Computed values

With rVV10, we obtain for Ta5WAs6 (Amm2) (remark: doubtful: it includes the strain energy of another functional's geometry) a mixing energy relative to WAs and TaAs in the Cmcm structure of -12.45 meV/atom.